Simulation summary

a-Si3N4 with F and NH (rearranged) in which 5.2 N per nm² have each become 3 F, 1.16 nm² surface cell | HSE06//r²SCAN+rVV10 (remark: a rebuilt layer, which a real surface needn't reach; one patch of a glass that a learned potential made) | lowest unoccupied level of the slab's upper half (relative to vacuum) -1.73 eV